First-principles data

## amorphous SiO2 with 2.1 OSiMe3 and 2.1 OH per nm², surface C atom (bonded to 3 H, and to B of the adsorbate; 0.3 Å below the adsorbate-free surface's top heavy atom) beside reacted BCl3 (split into CH3BCl2 (with CH3 from the slab, with no bond to the surface) and Cl (on Si)), coverage 0.69 per nm²
HSE06 ΔSCF on r²SCAN+rVV10 geometries results
remark: its lab check passed, but had no case like this; one small patch, and a learned potential made the glass; the surface is metastable, as it has a lower form; other products may be lower
binding energy Eb of the carbon 1s level with respect to the vacuum level of the surface without adsorbates (calibrated to one measured line): 289.40 eV